tetragonal LaMgNiSi2 (I-4m2, #119) by DFT (r2SCAN) → n(Si 3p) per atom summed over filled states 3.3, normalized first moment of the occupied Si 3p projected density of states about E_F -2.83 eV
monoclinic K2Pt(CN)4Br2 (P21/c, #14) by DFT (r2SCAN) → n(K 3p) per atom summed over filled states 6.0, DOS-weighted average of E − E_VBM over occupied K 3p states -11.41 eV, n(Pt 5d) per atom summed over filled states 8.2, DOS-weighted average of E − E_VBM over occupied Pt 5d states -4.32 eV, n(C 2p) per atom summed over filled states 2.6, DOS-weighted average of E − E_VBM over occupied C 2p states -3.34 eV
monoclinic Sr6AsN2I3 (C2/m, #12) by r2SCAN+rVV10 → n(As 4s) per atom summed over filled states 1.7, DOS-weighted average of E − E_VBM over occupied As 4s states -8.64 eV, n(As 4p) per atom summed over filled states 5.0, DOS-weighted average of E − E_VBM over occupied As 4p states -0.52 eV, n(N 2p) per atom summed over filled states 4.8, DOS-weighted average of E − E_VBM over occupied N 2p states -0.46 eV
monoclinic LiAgIn2I4 (P2/m, #10) by r2SCAN+rVV10 → n(Ag 4d) per atom summed over filled states 9.9, DOS-weighted average of E − E_VBM over occupied Ag 4d states -3.46 eV, n(In 5s) per atom summed over filled states 1.9, DOS-weighted average of E − E_VBM over occupied In 5s states -3.38 eV, n(In 5p) per atom summed over filled states 1.0, n(I 5p) per atom summed over filled states 5.4
orthorhombic silver aluminum oxide by DFT (r2SCAN) → n(Ag 4d) per atom summed over filled states 9.9, DOS-weighted average of E − E_VBM over occupied Ag 4d states -1.65 eV, n(Al 3p) per atom summed over filled states 0.8, DOS-weighted average of E − E_VBM over occupied Al 3p states -4.18 eV, n(O 2p) per atom summed over filled states 5.2, DOS-weighted average of E − E_VBM over occupied O 2p states -3.23 eV
Ni9Ge4B2 (I-42m) by DFT (r2SCAN) → n(B 2p) per atom summed over filled states 2.7, normalized first moment of the occupied B 2p projected density of states about E_F -5.45 eV
TiRhIrIn (F-43m) by DFT (r2SCAN) → n(Ti 3d) per atom summed over filled states 2.7, normalized first moment of the occupied Ti 3d projected density of states about E_F -2.99 eV, n(Rh 4d) per atom summed over filled states 8.4, normalized first moment of the occupied Rh 4d projected density of states about E_F -3.17 eV, n(Ir 5d) per atom summed over filled states 8.1, normalized first moment of the occupied Ir 5d projected density of states about E_F -3.40 eV
K3Ag2MnBr9 (P-3m1) by r2SCAN+U+rVV10 → n(K 3p) per atom summed over filled states 6.0, normalized first moment of the occupied K 3p projected density of states about E_F -13.15 eV, n(Ag 4d) per atom summed over filled states 9.6, normalized first moment of the occupied Ag 4d projected density of states about E_F -3.68 eV, n(Mn 3d) per atom summed over filled states 5.2, normalized first moment of the occupied Mn 3d projected density of states about E_F -3.91 eV